Simulation summary

Compound, System, Method, Remark, Result
gas-phase addition of HI to VOCl₃ to form V(OH)Cl₃I, -, transition-state theory with Eckart tunneling on PBE0-D3(BJ)//ωB97X-D3(BJ), not checked against measurements; may be far slower at low pressure, "log10 rate constant (cm3 molecule-1 s-1, 100 °C, high-P limit) -25.2; log10 rate constant (cm3 molecule-1 s-1, 200 °C, high-P limit) -22.7; log10 rate constant (cm3 molecule-1 s-1, 300 °C, high-P limit) -21.1; log10 rate constant (cm3 molecule-1 s-1, 400 °C, high-P limit) -19.9"
gas-phase protolysis Rh(EtCp)(chd) + PH3 → Rh(PH2)(chd) + EtCpH, "EtCpH: 1-ethylcyclopentadiene, chd: 1,3-cyclohexadiene", transition-state theory with Eckart tunneling on r2SCAN-D4//ωB97X-D3(BJ), the same calculation in ωB97M-V missed its lab check on rates, "log10 rate constant (cm3 molecule-1 s-1, 100 °C, high-P limit) -29.2; log10 rate constant (cm3 molecule-1 s-1, 200 °C, high-P limit) -24.4; log10 rate constant (cm3 molecule-1 s-1, 300 °C, high-P limit) -21.9; log10 rate constant (cm3 molecule-1 s-1, 400 °C, high-P limit) -20.6"
gas-phase protolysis ScCp2Cl + CH3OH → Sc(CH3O)CpCl + CpH, -, transition-state theory with Eckart tunneling on ωB97M-V//ωB97X-D3(BJ), this method missed its lab check on rates, "log10 rate constant (cm3 molecule-1 s-1, 100 °C, high-P limit) -19.9; log10 rate constant (cm3 molecule-1 s-1, 200 °C, high-P limit) -18.9; log10 rate constant (cm3 molecule-1 s-1, 300 °C, high-P limit) -18.2; log10 rate constant (cm3 molecule-1 s-1, 400 °C, high-P limit) -17.6"
the gas-phase oxidative addition Mo(EtCp)2 + CH4 → MoH(EtCp)2(CH3), -, transition-state theory with Eckart tunneling on PW6B95-D3(BJ)//ωB97X-D3(BJ), "the same calculation in ωB97M-V missed its lab check on rates; needs a change of spin, so may be far slower; another path, which needs no crossing of spins, may set the rate; may be far slower at low pressure", log10 of the high-pressure-limit rate constant (cm³ molecule⁻¹ s⁻¹) for the singlet pathway at 100 °C -22.3; log10 of the high-pressure-limit rate constant (cm³ molecule⁻¹ s⁻¹) for the singlet pathway at 200 °C -20.7; log10 of the high-pressure-limit rate constant (cm³ molecule⁻¹ s⁻¹) for the singlet pathway at 300 °C -19.5; log10 of the high-pressure-limit rate constant (cm³ molecule⁻¹ s⁻¹) for the singlet pathway at 400 °C -18.7
gas-phase silylation reaction MoOF₄ + Si₂Cl₆ → MoO(SiCl₃)F₃ + SiCl₃F, -, transition-state theory with Eckart tunneling on ωB97M-V//ωB97X-D3(BJ), not checked against measurements, "log10 rate constant (cm3 molecule-1 s-1, 100 °C, high-P limit) -36.7; log10 rate constant (cm3 molecule-1 s-1, 200 °C, high-P limit) -32.2; log10 rate constant (cm3 molecule-1 s-1, 300 °C, high-P limit) -29.2; log10 rate constant (cm3 molecule-1 s-1, 400 °C, high-P limit) -27.1"
ligand-exchange pathway from MoO₂Cl₂ + GeH₄ to MoH(O)₂Cl + GeH₃Cl in the gas phase, -, transition-state theory with Eckart tunneling on r2SCAN-D4//ωB97X-D3(BJ), not checked against measurements, "log10 rate constant (cm3 molecule-1 s-1, 100 °C, high-P limit) -30.6; log10 rate constant (cm3 molecule-1 s-1, 200 °C, high-P limit) -26.9; log10 rate constant (cm3 molecule-1 s-1, 300 °C, high-P limit) -24.5; log10 rate constant (cm3 molecule-1 s-1, 400 °C, high-P limit) -22.8"
the gas-phase ligand exchange Ir(acac)(CO)2 + TiCl4 → IrCl(CO)2 + Ti(acac)Cl3, acac: acetylacetonate, transition-state theory with Eckart tunneling on r2SCAN-D4//ωB97X-D3(BJ), not checked against measurements, "log10 rate constant (cm3 molecule-1 s-1, 100 °C, high-P limit) -19.0; log10 rate constant (cm3 molecule-1 s-1, 200 °C, high-P limit) -18.3; log10 rate constant (cm3 molecule-1 s-1, 300 °C, high-P limit) -17.7; log10 rate constant (cm3 molecule-1 s-1, 400 °C, high-P limit) -17.3"
the gas-phase protolysis MoF5 + CH3OH → Mo(CH3O)F4 + HF, -, transition-state theory with Eckart tunneling on ωB97M-V//ωB97X-D3(BJ), "this method missed its lab check on rates; overstated, as the saddle lies below the reactants", "log10 rate constant (cm3 molecule-1 s-1, 100 °C, high-P limit) -12.1; log10 rate constant (cm3 molecule-1 s-1, 200 °C, high-P limit) -12.6; log10 rate constant (cm3 molecule-1 s-1, 300 °C, high-P limit) -12.9; log10 rate constant (cm3 molecule-1 s-1, 400 °C, high-P limit) -13.1"
the gas-phase ligand exchange MoOCl4 + GeH4 → MoH(O)Cl3 + GeH3Cl, -, transition-state theory with Eckart tunneling on PBE0-D3(BJ)//ωB97X-D3(BJ), not checked against measurements, "log10 rate constant (cm3 molecule-1 s-1, 100 °C, high-P limit) -25.4; log10 rate constant (cm3 molecule-1 s-1, 200 °C, high-P limit) -22.8; log10 rate constant (cm3 molecule-1 s-1, 300 °C, high-P limit) -21.0; log10 rate constant (cm3 molecule-1 s-1, 400 °C, high-P limit) -19.8"
gas-phase oxygen transfer NbCp(CO)3 + N2O → NbOCp(CO)3 + N2, -, transition-state theory with Eckart tunneling on r2SCAN-D4//ωB97X-D3(BJ), "the same calculation in ωB97M-V missed its lab check on rates; overstated, as the saddle lies below the reactants; a far lower saddle may exist", "log10 rate constant (cm3 molecule-1 s-1, 100 °C, high-P limit) -11.5; log10 rate constant (cm3 molecule-1 s-1, 200 °C, high-P limit) -11.9; log10 rate constant (cm3 molecule-1 s-1, 300 °C, high-P limit) -12.1; log10 rate constant (cm3 molecule-1 s-1, 400 °C, high-P limit) -12.2"
gas-phase ligand exchange Ru(CH3)Cp(CO)2 + Al(CH3)3 → Ru(CH3)2(CO)2 + Al(CH3)2Cp, -, transition-state theory with Eckart tunneling on PW6B95-D3(BJ)//ωB97X-D3(BJ), "not checked against measurements; in ωB97M-V at 300 °C it's limited by the products' separation, so only an upper bound", "log10 rate constant (cm3 molecule-1 s-1, 100 °C, high-P limit) -35.4; log10 rate constant (cm3 molecule-1 s-1, 200 °C, high-P limit) -29.5; log10 rate constant (cm3 molecule-1 s-1, 300 °C, high-P limit) -25.7; log10 rate constant (cm3 molecule-1 s-1, 400 °C, high-P limit) -23.3"
gas-phase ligand exchange Ti(N(CH3)2)4 + Al(CH3)2Cl → Ti(N(CH3)2)3Cl + Al(N(CH3)2)(CH3)2, -, transition-state theory with Eckart tunneling on r2SCAN-D4//ωB97X-D3(BJ), "not checked against measurements; a lower saddle may exist; overstated, as the saddle lies below the reactants", "log10 rate constant (cm3 molecule-1 s-1, 100 °C, high-P limit) -9.6; log10 rate constant (cm3 molecule-1 s-1, 200 °C, high-P limit) -9.6; log10 rate constant (cm3 molecule-1 s-1, 300 °C, high-P limit) -10.3; log10 rate constant (cm3 molecule-1 s-1, 400 °C, high-P limit) -11.1"
gas-phase proton-transfer reaction SiH₂Cl₂ + CH₃C(O)OH → SiH₂ClOC(CH₃)(O) + HCl, -, transition-state theory with Eckart tunneling on ωB97M-V//ωB97X-D3(BJ), this method missed its lab check on rates, "log10 rate constant (cm3 molecule-1 s-1, 100 °C, high-P limit) -22.2; log10 rate constant (cm3 molecule-1 s-1, 200 °C, high-P limit) -20.7; log10 rate constant (cm3 molecule-1 s-1, 300 °C, high-P limit) -19.7; log10 rate constant (cm3 molecule-1 s-1, 400 °C, high-P limit) -19.0"
protonolysis reaction MoF₅ + CH₃CH(CH₃)OH → Mo(CH₃CH(CH₃)O)F₄ + HF in the gas phase, -, transition-state theory with Eckart tunneling on PBE0-D3(BJ)//ωB97X-D3(BJ), "the same calculation in ωB97M-V missed its lab check on rates; overstated, as the saddle lies below the reactants", "log10 rate constant (cm3 molecule-1 s-1, 100 °C, high-P limit) -11.9; log10 rate constant (cm3 molecule-1 s-1, 200 °C, high-P limit) -12.7; log10 rate constant (cm3 molecule-1 s-1, 300 °C, high-P limit) -13.2; log10 rate constant (cm3 molecule-1 s-1, 400 °C, high-P limit) -13.5"
conversion of Rh(acac)(CO) to RhH(acac)(SH)(CO) by vapor-phase oxidative addition of H₂S, acac: acetylacetonate, transition-state theory with Eckart tunneling on ωB97M-V//ωB97X-D3(BJ), "this method missed its lab check on rates; in ωB97M-V at 300 °C it's limited by collisions, so only an upper bound; overstated, as the saddle lies below the reactants; may be far slower at low pressure", "log10 rate constant (cm3 molecule-1 s-1, 100 °C, high-P limit) -9.4; log10 rate constant (cm3 molecule-1 s-1, 200 °C, high-P limit) -9.3; log10 rate constant (cm3 molecule-1 s-1, 300 °C, high-P limit) -9.3; log10 rate constant (cm3 molecule-1 s-1, 400 °C, high-P limit) -9.3"
ligand-exchange pathway from WH₂Br₃ + SiH₄ to WH₃Br₂ + SiH₃Br in the gas phase, -, transition-state theory with Eckart tunneling on ωB97M-V//ωB97X-D3(BJ), not checked against measurements; strong spin-orbit coupling is left out, "log10 rate constant (cm3 molecule-1 s-1, 100 °C, high-P limit) -23.1; log10 rate constant (cm3 molecule-1 s-1, 200 °C, high-P limit) -21.1; log10 rate constant (cm3 molecule-1 s-1, 300 °C, high-P limit) -19.9; log10 rate constant (cm3 molecule-1 s-1, 400 °C, high-P limit) -18.9"
the gas-phase reaction RuCp2 + Si(OCH3)(OSiH3)3 → Ru(CH3O)Cp + Si(OSiH3)3(cyclo[CHCHCHCHCH]), second reactant: a molecular model of a methoxy group; surface modeled: silica, transition-state theory with Eckart tunneling on PBE0-D3(BJ)//ωB97X-D3(BJ), "not checked against measurements; another of the model's groups binds in the highest saddle, which may lie too low; a lower saddle may exist", "log10 rate constant (cm3 molecule-1 s-1, 100 °C, high-P limit) -59.4; log10 rate constant (cm3 molecule-1 s-1, 200 °C, high-P limit) -50.5; log10 rate constant (cm3 molecule-1 s-1, 300 °C, high-P limit) -44.6; log10 rate constant (cm3 molecule-1 s-1, 400 °C, high-P limit) -40.3"
the gas-phase oxidative addition Rh(C2H4)2(acac) + HBr → RhH(C2H4)2(acac)Br, acac: acetylacetonate, transition-state theory with Eckart tunneling on PBE0-D3(BJ)//ωB97X-D3(BJ), "the same calculation in ωB97M-V missed its lab check on rates; part of the path wasn't followed, so the barrier may be higher; may be far slower at low pressure", "log10 rate constant (cm3 molecule-1 s-1, 100 °C, high-P limit) -17.3; log10 rate constant (cm3 molecule-1 s-1, 200 °C, high-P limit) -16.4; log10 rate constant (cm3 molecule-1 s-1, 300 °C, high-P limit) -15.9; log10 rate constant (cm3 molecule-1 s-1, 400 °C, high-P limit) -15.4"
gas-phase ligand exchange Ir(acac)(cod) + TiCl4 → Ir(cod)Cl + Ti(acac)Cl3, "acac: acetylacetonate, cod: 1,5-cyclooctadiene", transition-state theory with Eckart tunneling on r2SCAN-D4//ωB97X-D3(BJ), "not checked against measurements; overstated, as the saddle lies below the reactants", "log10 rate constant (cm3 molecule-1 s-1, 100 °C, high-P limit) -16.9; log10 rate constant (cm3 molecule-1 s-1, 200 °C, high-P limit) -16.7; log10 rate constant (cm3 molecule-1 s-1, 300 °C, high-P limit) -16.5; log10 rate constant (cm3 molecule-1 s-1, 400 °C, high-P limit) -16.4"
the gas-phase silylation SnCl2 + SiH2Cl2 → Sn(SiHCl2)Cl + HCl, -, transition-state theory with Eckart tunneling on CCSD(T)//ωB97X-D3(BJ), "not checked against measurements; its basis overbinds saddles with such heavy atoms, so the barrier is probably too low", "log10 rate constant (cm3 molecule-1 s-1, 100 °C, high-P limit) -34.1; log10 rate constant (cm3 molecule-1 s-1, 200 °C, high-P limit) -30.0; log10 rate constant (cm3 molecule-1 s-1, 300 °C, high-P limit) -27.2; log10 rate constant (cm3 molecule-1 s-1, 400 °C, high-P limit) -25.3"
ligand-exchange pathway from TiHI₃ + SiH₄ to TiH₂I₂ + SiH₃I in the gas phase, -, transition-state theory with Eckart tunneling on PBE0-D3(BJ)//ωB97X-D3(BJ), not checked against measurements, "log10 rate constant (cm3 molecule-1 s-1, 100 °C, high-P limit) -24.4; log10 rate constant (cm3 molecule-1 s-1, 200 °C, high-P limit) -21.0; log10 rate constant (cm3 molecule-1 s-1, 300 °C, high-P limit) -19.4; log10 rate constant (cm3 molecule-1 s-1, 400 °C, high-P limit) -18.5"
gas-phase proton-transfer reaction TaBr₅ + CH₃SH → Ta(CH₃S)Br₄ + HBr, -, transition-state theory with Eckart tunneling on ωB97M-V//ωB97X-D3(BJ), this method missed its lab check on rates, "log10 rate constant (cm3 molecule-1 s-1, 100 °C, high-P limit) -18.0; log10 rate constant (cm3 molecule-1 s-1, 200 °C, high-P limit) -17.3; log10 rate constant (cm3 molecule-1 s-1, 300 °C, high-P limit) -16.7; log10 rate constant (cm3 molecule-1 s-1, 400 °C, high-P limit) -16.4"
gas-phase protolysis WH2Cp2 + (CH3)3CNH2 → WH((CH3)3CNH)Cp2 + H2, -, transition-state theory with Eckart tunneling on ωB97M-V//ωB97X-D3(BJ), this method missed its lab check on rates, "log10 rate constant (cm3 molecule-1 s-1, 100 °C, high-P limit) -53.3; log10 rate constant (cm3 molecule-1 s-1, 200 °C, high-P limit) -45.3; log10 rate constant (cm3 molecule-1 s-1, 300 °C, high-P limit) -40.0; log10 rate constant (cm3 molecule-1 s-1, 400 °C, high-P limit) -36.3"
gas-phase reaction of MoCl₄ with GeH₄ giving the oxidative-addition product MoH(GeH₃)Cl₄, -, transition-state theory with Eckart tunneling on PW6B95-D3(BJ)//ωB97X-D3(BJ), "the same calculation in ωB97M-V missed its lab check on rates; part of the path wasn't followed, so the barrier may be higher; needs a change of spin, so may be far slower; may be far slower at low pressure; a path in another spin may be far faster", log10 of the high-pressure-limit rate constant (cm³ molecule⁻¹ s⁻¹) for the singlet pathway at 100 °C -31.2; log10 of the high-pressure-limit rate constant (cm³ molecule⁻¹ s⁻¹) for the singlet pathway at 200 °C -27.4; log10 of the high-pressure-limit rate constant (cm³ molecule⁻¹ s⁻¹) for the singlet pathway at 300 °C -24.9; log10 of the high-pressure-limit rate constant (cm³ molecule⁻¹ s⁻¹) for the singlet pathway at 400 °C -23.2
gas-phase proton-transfer reaction RuO(OH)₂F₂ + H₂O → RuO(OH)₃F + HF, -, transition-state theory with Eckart tunneling on CCSD(T)//ωB97X-D3(BJ), "the same calculation in ωB97M-V missed its lab check on rates; its basis overbinds saddles with such heavy atoms, so the barrier is probably too low", "log10 rate constant (cm3 molecule-1 s-1, 100 °C, high-P limit) -16.3; log10 rate constant (cm3 molecule-1 s-1, 200 °C, high-P limit) -15.8; log10 rate constant (cm3 molecule-1 s-1, 300 °C, high-P limit) -15.4; log10 rate constant (cm3 molecule-1 s-1, 400 °C, high-P limit) -15.1"
gas-phase ligand exchange Ir(Me-amd)(CO)2 + Al(CH3)3 → Ir(CH3)(CO)2 + Al(Me-amd)(CH3)2, "Me-amd: N,N'-dimethylacetamidinate", transition-state theory with Eckart tunneling on ωB97M-V//ωB97X-D3(BJ), "not checked against measurements; one step's saddle wasn't found in DFT; overstated, as the saddle lies below the reactants; the pair may be trapped as a complex", "log10 rate constant (cm3 molecule-1 s-1, 100 °C, high-P limit) -13.3; log10 rate constant (cm3 molecule-1 s-1, 200 °C, high-P limit) -13.3; log10 rate constant (cm3 molecule-1 s-1, 300 °C, high-P limit) -13.7; log10 rate constant (cm3 molecule-1 s-1, 400 °C, high-P limit) -14.0"
gas-phase proton-transfer reaction MoCl₄ + CH₃SH → Mo(CH₃S)Cl₃ + HCl, -, transition-state theory with Eckart tunneling on PW6B95-D3(BJ)//ωB97X-D3(BJ), the same calculation in ωB97M-V missed its lab check on rates, "log10 rate constant (cm3 molecule-1 s-1, 100 °C, high-P limit) -17.2; log10 rate constant (cm3 molecule-1 s-1, 200 °C, high-P limit) -16.5; log10 rate constant (cm3 molecule-1 s-1, 300 °C, high-P limit) -16.0; log10 rate constant (cm3 molecule-1 s-1, 400 °C, high-P limit) -15.6"
"Nb(CH₃O)₅ + SiH₃N(CH₃)₂ → Nb(N(CH₃)₂)(CH₃O)₄ + SiH₃OCH₃ (ligand exchange, gas phase)", -, transition-state theory with Eckart tunneling on ωB97M-V//ωB97X-D3(BJ), "not checked against measurements; overstated, as the saddle lies below the reactants", "log10 rate constant (cm3 molecule-1 s-1, 100 °C, high-P limit) -15.8; log10 rate constant (cm3 molecule-1 s-1, 200 °C, high-P limit) -16.0; log10 rate constant (cm3 molecule-1 s-1, 300 °C, high-P limit) -16.1; log10 rate constant (cm3 molecule-1 s-1, 400 °C, high-P limit) -16.1"
the gas-phase ligand exchange Ru(C2H5)Cp(CO)2 + BCl3 → RuCpCl(CO)2 + BCl2CH2CH3, -, transition-state theory with Eckart tunneling on r2SCAN-D4//ωB97X-D3(BJ), not checked against measurements, "log10 rate constant (cm3 molecule-1 s-1, 100 °C, high-P limit) -22.2; log10 rate constant (cm3 molecule-1 s-1, 200 °C, high-P limit) -20.8; log10 rate constant (cm3 molecule-1 s-1, 300 °C, high-P limit) -19.8; log10 rate constant (cm3 molecule-1 s-1, 400 °C, high-P limit) -19.2"
gas-phase proton-transfer reaction Al(CH₃)₃ + CH₃SH → Al(CH₃S)(CH₃)₂ + CH₄, -, transition-state theory with Eckart tunneling on r2SCAN-D4//ωB97X-D3(BJ), the same calculation in ωB97M-V missed its lab check on rates, "log10 rate constant (cm3 molecule-1 s-1, 100 °C, high-P limit) -13.5; log10 rate constant (cm3 molecule-1 s-1, 200 °C, high-P limit) -13.6; log10 rate constant (cm3 molecule-1 s-1, 300 °C, high-P limit) -13.6; log10 rate constant (cm3 molecule-1 s-1, 400 °C, high-P limit) -13.6"
gas-phase silylation reaction Ga(CH₃)₃ + Si₂Cl₆ → Ga(SiCl₃)(CH₃)₂ + SiCl₃CH₃, -, transition-state theory with Eckart tunneling on r2SCAN-D4//ωB97X-D3(BJ), not checked against measurements, "log10 rate constant (cm3 molecule-1 s-1, 100 °C, high-P limit) -31.2; log10 rate constant (cm3 molecule-1 s-1, 200 °C, high-P limit) -27.9; log10 rate constant (cm3 molecule-1 s-1, 300 °C, high-P limit) -25.7; log10 rate constant (cm3 molecule-1 s-1, 400 °C, high-P limit) -24.1"
the gas-phase oxidative addition Ir(hfac)(CO)2 + H2O → IrH(hfac)(OH)(CO)2, hfac: hexafluoroacetylacetonate, transition-state theory with Eckart tunneling on ωB97M-V//ωB97X-D3(BJ), this method missed its lab check on rates; may be far slower at low pressure, "log10 rate constant (cm3 molecule-1 s-1, 100 °C, high-P limit) -35.0; log10 rate constant (cm3 molecule-1 s-1, 200 °C, high-P limit) -30.5; log10 rate constant (cm3 molecule-1 s-1, 300 °C, high-P limit) -27.5; log10 rate constant (cm3 molecule-1 s-1, 400 °C, high-P limit) -25.4"